First-principles data

According to r2SCAN-D4/SMD//B3LYP-D4 with 12 explicit outer waters, the aqueous half-reaction [Ru(NH3)5(H2O)]³⁺ + e⁻ ⇌ [Ru(NH3)5(H2O)]²⁺ (remark: the method's mean absolute error on like measurements is 0.30 V) has an E°_red (vs. SHE) of -0.10 V. At the DFT-r2SCAN level, Cl_Si at the CoSi2(111)/Ru(0001) coincidence interface (Si-terminated CoSi2) (substituting on the most compressed Si site, one solute atom per 0.86 nm², matched at 7:13 surface cells, rotated by 5.2°, Ru strained by 2% and 2%) (remark: not checked against measurements; an idealized interface, with no sites tried inside the Ru) shows an energy of the segregated solute minus that of the solute on a substitutional site in bulk CoSi2 of 0.20 eV. At the r2SCAN+rVV10 level, initially bare GaAs(110), after adsorbing 6.7 HF per nm² (1.35 nm² cell) (remark: from a provisional projection) shows an average ICOHP of the F-Ga bonds for added F coordinated to 1 Ga of -6.36 eV and an avg. F-Ga bond order from ICOBI, added F on 1 Ga of 0.62. According to DFT-HSE06, a substitutional Rh dopant in Ge has a r_min(Rh–Ge), charge state q = -1 of 2.32 Å and an off-center distance of the Rh dopant, charge state -1 of 0.30 Å. According to ωB97X-D3(BJ), the gas-phase reaction Ru(C2H5)Cp(CO)2 + Si(OH)(NH2)3 → Ru(OSi(NH2)3)(C2H5)(CO)2 + CpH (second reactant: a molecular model of a silanol on nitride; surface modeled: silicon nitride) (remark: another of the model's groups binds in the highest saddle, which may lie too low) has an activation entropy ΔS‡ at 298 K and 1 bar for the singlet pathway from isolated reactants of -221.7 J/(mol K) and a zero-point vibrational energy contribution to the enthalpy of activation from separated reactants along the singlet path of -4.0 kJ mol⁻¹. According to rev-vdW-DF2//r2SCAN+rVV10, the reaction O-H* + Ru(EtCp)2 → O-Ru(EtCp)* + EtCpH (Ru(EtCp)2 = bis(ethylcyclopentadienyl)ruthenium) on methyl-functionalized amorphous SiO2 (model of SiOCH) with 2.8 Si-CH3/nm² and 1.4 OH/nm² (1.45 nm² cell) (remark: not checked against measurements; one patch of a glass that a learned potential made; the slab may have a lower form) has a reaction energy from the separated reactants to the adsorbed products of 0.27 eV, a ΔE, separated reactants → separated products of 1.89 eV and a desorption energy of the gaseous by-product of 1.62 eV. According to CCSD(T)//ωB97X-D3(BJ), the bimolecular gas-phase abstraction step SiCl3 + MoOCl4 → SiCl4 + MoOCl3 (remark: the same calculation in ωB97M-V missed its lab check on transition metals' reaction enthalpies) has a Δ_rH(298 K) of -261.2 kJ mol⁻¹. According to r2SCAN+rVV10//rev-vdW-DF2, SiBr2N(CH3)2 adsorbed on Si-terminated C54-TiSi2(111) (remark: the same calculation in rev-vdW-DF2 missed its lab check) has a ΔE_f (references: CH4(g), NH3(g), SiH4(g), HBr(g), H2(g)) of -1.41 eV. According to transition-state theory on optB88-vdW//r2SCAN+rVV10, HfCl4 adsorbed on a full inhibitor layer of ethanol (bound by EtOH → C2H5O* + ½ H2; 5.9 per nm²) on clean Mo(110) (1.54 nm² cell) (remark: not checked against measurements; with estimated vibrations) has a log10 k_des (k_des in s⁻¹) for desorption of the intact molecule at 150 °C of 10.8, a log10 k_des (k_des in s⁻¹) for desorption of the intact molecule at 250 °C of 11.9 and a log10 k_des (k_des in s⁻¹) for desorption of the intact molecule at 350 °C of 12.6. At the HSE06 + one-dimensional multiphonon theory level, Mn on Hf's site in HfZrO4 (Pc) (net spin 3 μB at charge 0 and 4 μB at charge -1) (remark: from an extrapolated curve; such values missed their lab check badly, and real capture can be far faster) shows a σ_n (direct multiphonon, 300 K, q = 0) of 5.3e-24 cm², a σ_n (direct multiphonon, 450 K, q = 0) of 8.6e-23 cm², a direct multiphonon rate coefficient for electron capture at T = 300 K into the defect with initial charge q = 0 of 4.6e-17 cm³/s and an apparent activation energy for thermally activated electron capture, from σ_n(T) near 300 K, capture at charge 0 of 0.15 eV. At the LDA on r2SCAN+rVV10 geometries level, a vacuum-separated ZrO2 (010) slab containing 6 cation planes and constructed from the non-centrosymmetric orthorhombic structure (space group Pca2_1) (polar axis c, with 4 H2O taken up on each face per 27 Å² cell) (remark: not checked against measurements) shows an E_form from bulk monoclinic P21/c and free molecular H2O at 0 K of -429.1 meV per cation and a polymorph energy of the bulk from which the slab was cut, measured from the monoclinic (P21/c) bulk of 40.1 meV per cation. According to PBE0-D3(BJ)/SMD//B3LYP-D4, the aqueous cleavage of the Si-O bond of SiH2(SiH3)-OH (a cluster model of silicon) by HF2⁻ (3 further explicit waters, etchant at 1 mol/L, associative path) (remark: this method missed its lab check) has a Δ‡G at 25 °C (greatest increase from the reactants or any preceding local minimum) of 58.0 kJ mol⁻¹ and a log10 k (Eyring, per bond, k in s⁻¹, 25 °C, 1 M etchant) of 2.6. At the DFT-r2SCAN level, an H atom (neighbours Zn at 1.71 Å (which has 4 O), In at 1.86 Å (5 O); nearest O at 2.43 and 2.66 Å) at interstitial H (charge -1; as H on metal; nearest metals Zn at 1.7 Å, In at 1.9 Å, Zn at 2.6 Å, Zn at 3.4 Å and Ga at 3.4 Å) in non-crystalline InGaZnO4 (remark: such values missed their lab check, which had only other elements; a learned potential made the glass; usually not the lowest form at this charge) shows a ²H NMR quadrupolar coupling parameter C_Q of 0.079 MHz and a η (EFG) of 0.06. According to DFT-r2SCAN, an ordered substitutional alloy with Al occupying 1/6 of the Ga sites in GaN (No. 186) (wurtzite structure, neutral Ga5AlN6 cell of symmetry P31m, in shear on (10-10) along [-12-10], other stresses relaxed) has a shear-induced dilatation at 1.4% shear strain of 0.0 %, a shear-induced dilatation at 3.5% shear strain of 0.0 %, a shear-induced dilatation at 7% shear strain of -0.1 %, a shear-induced dilatation at 10.5% shear strain of -0.3 %, a shear-induced dilatation at 14% shear strain of -0.5 % and a shear-induced dilatation at 17.5% shear strain of -0.9 %. According to DFT-r2SCAN, an O atom (bonded to 2 Hf at 2.02 to 2.04 Å and 1 La at 2.45 Å; bonded to the added La; 4.9 Å into the monoclinic HfO2(001) from the electrode's outer plane) at La on Hf's site (2.8 Å into the monoclinic HfO2(001) from the electrode's outer plane) in a stack of m-phase HfO2(001) contacted on both sides by Ti3AlC(001) (remark: one small model of the interface; the stack's own moments are left out) has a net atomic charge of O from Bader analysis of the ground state of -1.33 e and an electron gain on the core-hole atom in bands within about 1 eV of the Fermi level of 0.00. According to r2SCAN+rVV10, the etch step (*Si)SiF3 + HF(g) + NH3(g) → *SiH + NH3(g) + SiF4(g) (HF breaking the last Si-Si back bond, with NH3 as the proton's relay; once the site has reacted with 2 HF) on H-Si(110) surface with each top Si atom singly terminated (1.25 nm² cell) (remark: not checked against measurements) has an energy of co-adsorption of both molecules prior to reaction (exothermic negative) of -0.96 eV. At the rev-vdW-DF2 level, interstitial F at the coincidence interface of Pnma NiSi(010) with two sheets of graphene (one solute atom per 1.13 nm², matched at 4:21 surface cells, rotated by 12.6°, graphene strained by 2.4% and 1%) (remark: the same calculation in r2SCAN missed its lab check; an idealized interface, with no sites tried inside the graphene) shows a solute-induced change in the work of separation per solute atom in the Rice-Wang model, solute on the NiSi side after fracture (negative = embrittling) of -0.26 eV. According to ωB97M-V without VV10//ωB97X-D3(BJ), gaseous SiO2 (name: silicon dioxide) has a permanent dipole moment (PDM) of 0.00 D. At the r2SCAN + SOC level, RhHg2 (No. 123) (r2SCAN structure) shows a ⟨v_F⟩ of 8.61 ×10⁵ m/s. According to HSE06 on r2SCAN geometries, an O atom (bonded to 1 In, 1 Ga and 1 Zn; 2.67 Å from the defect) at an O vacancy holding one H (charge -1; as H on metal; the missing O was bonded to 1 In and 2 Ga; nearest metals Ga at 1.9 Å, In at 2.5 Å, Ga at 2.7 Å, In at 3.0 Å and In at 3.6 Å) in a-In–Ga–Zn–O with cation ratio In:Ga:Zn = 1:2:1 (remark: such values missed their lab check; a learned potential made the glass; metals trap two of the electrons, and in HSE06 such forms are almost never as stable as charge +1; includes a lasting rearrangement of the glass) has a ¹⁷O quadrupolar coupling constant C_Q of 5.89 MHz. According to r2SCAN on r2SCAN+rVV10 geometries, a surface Ru atom (bonded to 9 Ru, and to Cl and W of the adsorbate; 0.1 Å above the adsorbate-free surface's top heavy atom; one of 2 alike) beside intact adsorbed WCl5 on clean Ru(0001) (coverage 0.99 per nm²) (remark: at best metastable, as a reacted form is lower) has a Bader atomic charge q(Ru) in the electronic ground state of 0.04 e and a Bader charge of Ru with the core hole (hole charge included) of -0.24 e. At the ωB97M-V//ωB97X-D3(BJ) level, the gas-phase ion-pair formation e⁻ + Sc(SiMe3)Cl2 → ScCl2⁻ + SiMe3⁺ + e⁻ (remark: not checked against measurements) shows a thermochemical threshold at 0 K of 6.75 eV. According to HSE06 (partly with r2SCAN force constants) + T-matrix and Boltzmann transport, Ta on the Al site in AlN (charge +2, no free-carrier scattering, 1e20 defects/cm³, averaged over directions) (remark: the same calculation in r2SCAN missed its lab check on dopants that give free carriers; the defect's scattering is probably a little low) has a thermal conductivity (lattice part, 200 K) of 129 W/mK, a thermal conductivity (lattice part, 400 K) of 85.8 W/mK and a thermal conductivity (lattice part, 600 K) of 64.9 W/mK. According to r2SCAN+rVV10, AlN, layered hexagonal, buckling suppressed by constraint, Gd dopant on 41.7% of cation sites (stress-free, one quasi-random Al28Gd20N48 cell) (remark: not checked against measurements) has an energy relative to the wurtzite phase of 197.9 meV per formula unit.